Relaxed structures from a DFT study of the aqueous cleavage of the Nb-N bond of NbO(OH)2-NHNbO(OH)2 (a cluster model of the oxidised surface of a nitride of Nb) by HF; 3 further explicit waters

They can include metastable forms and fragments. Learned potentials proposed many of the starting structures.

An intermediate (1 F, 12 H, 1 N, 2 Nb and 9 O atoms, singlet), relaxed in B3LYP-D4 in a continuum of water:
25
pbc="F F F"
O -0.376 1.919 2.494
Nb -0.394 0.17 1.667
O 0.223 -1.67 0.61
O -2.079 0.101 1.21
N 0.437 0.938 -0.198
Nb -0.199 0.541 -2.35
O 1.199 1.266 -3.076
O 0.517 -1.287 -1.919
O -1.189 0.089 -3.98
F -1.315 2.103 -1.922
O 2.007 0.224 2.159
O -2.183 -0.513 -1.425
O -0.306 -1.018 3.205
H 0.901 -2.235 1.01
H 1.423 -1.471 -2.212
H 0.396 1.958 -0.108
H 0.395 -1.617 -0.39
H -2.075 -0.301 -3.919
H 2.221 0.122 3.101
H 1.437 0.713 -0.218
H -2.296 -0.333 -0.46
H -2.204 -1.478 -1.513
H 2.532 0.984 1.862
H 0.442 2.283 2.869
H 0.487 -1.49 3.502

An intermediate (1 F, 12 H, 1 N, 2 Nb and 9 O atoms, singlet), relaxed in B3LYP-D4 in a continuum of water:
25
pbc="F F F"
O -2.006 -1.074 -2.032
Nb -1.313 -1.079 -0.447
O 0.474 -1.857 -0.942
O -2.163 -2.611 0.379
N -0.687 0.981 -0.324
Nb 1.489 1.737 -0.362
O 1.08 3.42 -0.488
O 3.417 1.916 -0.054
O 1.41 1.163 -2.227
F 2.39 -0.654 -0.244
O -3.075 -0.077 0.578
O 1.16 1.235 1.584
O -0.311 -0.899 1.668
H 1.937 1.314 2.158
H -2.232 -2.709 1.342
H -1.124 1.477 -1.108
H 3.944 1.12 0.118
H 1.313 0.234 -2.487
H 1.57 -1.243 -0.54
H -1.059 1.422 0.523
H -3.403 0.782 0.262
H 0.333 -0.127 1.759
H -3.857 -0.641 0.702
H 0.594 -2.148 -1.861
H 0.119 -1.682 2.044

The products' complex (1 F, 12 H, 1 N, 2 Nb and 9 O atoms, singlet), relaxed in B3LYP-D4 in a continuum of water:
25
pbc="F F F"
O -0.257 -3.225 -1.306
Nb 0.373 -1.639 -0.997
O 0.019 -1.437 0.972
O 1.483 -1.407 -2.598
N 2.375 -2.433 -0.137
Nb -1.256 2.134 1.687
O 0.438 2.288 1.289
O -1.753 0.305 1.829
O -2.203 3.803 1.362
F -1.223 2.43 3.61
O 1.434 0.457 -0.49
O -1.861 1.778 -0.414
O -1.152 -0.458 -1.514
H -0.029 -2.242 1.507
H 2.223 -0.788 -2.683
H 2.898 -2.996 -0.813
H -1.093 -0.393 1.518
H -3.159 3.849 1.204
H 2.252 -3.006 0.702
H 2.983 -1.653 0.128
H 1.665 1.014 -1.249
H -1.57 0.914 -0.861
H 1.078 1.077 0.193
H -1.722 2.5 -1.045
H -1.942 -0.873 -1.893

The reactants' complex (1 F, 12 H, 1 N, 2 Nb and 9 O atoms, singlet), relaxed in B3LYP-D4 in a continuum of water:
25
pbc="F F F"
O 0.421 -1.505 3.519
Nb 0.445 -0.814 1.937
O -1.071 -2.111 1.004
O 1.708 -1.68 0.725
N -1.235 0.483 1.449
Nb -1.322 1.259 -0.679
O -2.588 2.43 -0.529
O -0.979 1.238 -2.579
O 0.447 2.02 -0.157
F 1.142 -0.387 -3.258
O 2.229 0.182 -1.203
O -2.068 -0.625 -0.799
O 1.369 0.851 2.191
H -1.518 -1.655 0.201
H 2.309 -2.385 1.014
H -2.136 0.039 1.655
H -0.29 0.642 -2.949
H 0.599 2.967 -0.305
H 2.141 -0.558 -0.552
H -1.185 1.311 2.052
H 1.686 0.915 -0.821
H -2.264 -0.948 -1.691
H 1.63 -0.164 -2.363
H -0.74 -2.975 0.709
H 1.267 1.47 1.43

The reactants' complex (1 F, 12 H, 1 N, 2 Nb and 9 O atoms, singlet), relaxed in B3LYP-D4 in a continuum of water:
25
pbc="F F F"
O -2.997 -1.255 -0.753
Nb -1.519 -1.07 0.114
O -0.302 -2.228 -1.29
O -1.601 -2.648 1.246
N -0.656 0.598 -1.165
Nb 1.126 1.68 -0.561
O 1.368 3.194 -1.365
O 2.021 1.517 1.159
O 2.168 0.456 -1.568
F 2.091 -1.991 -0.787
O 0.672 -1.044 1.204
O -0.565 2.512 0.689
O -1.919 0.368 1.398
H -1.113 1.781 1.102
H -0.844 -2.844 1.822
H -0.485 0.217 -2.101
H 2.254 2.28 1.712
H 2.202 -0.516 -1.308
H 0.725 -2.187 -1.161
H -1.435 1.258 -1.279
H 1.06 -0.241 1.599
H -0.283 3.097 1.411
H 1.368 -1.409 0.596
H -0.488 -2.147 -2.238
H -2.847 0.624 1.523
